Simulation summary

According to DFT-r2SCAN, Mg2(PO4)(OH) [Pnma] has a 1D u_rms(Mg) at 298 K of 0.077 Å, a 1D u_rms(H) at 298 K of 0.168 Å, a 1D u_rms(P) at 298 K of 0.065 Å and a 1D u_rms(O) at 298 K of 0.091 Å. According to r2SCAN+rVV10, nitryl hexafluoroarsenate [C2/m] (remark: has imaginary modes) has a max. phonon frequency of 2465 cm-1 and a highest longitudinal-optic mode frequency at the Brillouin zone centre of 2465 cm-1. At the DFT-r2SCAN level, TiGeSb [P4/nmm] shows a ħΩ_p of 4.1 eV, a square root of the mean-square Fermi velocity of 0.54 ×10⁶ m/s, a logarithmic average phonon frequency ω_log of 20 meV, a coupling-weighted RMS phonon energy of 23 meV, a λ⟨ω²⟩ of 180 meV² and a median phonon energy weighted by α²F(ω)/ω of 19 meV. According to HSE06+SOC, n-type carriers in PtBe5 [F-43m] has a maximum power factor divided by relaxation time at 300 K of 27 ×10¹⁰ W/(m K² s), a maximum power factor divided by relaxation time at 600 K of 69 ×10¹⁰ W/(m K² s) and a maximum power factor divided by relaxation time at 900 K of 110 ×10¹⁰ W/(m K² s).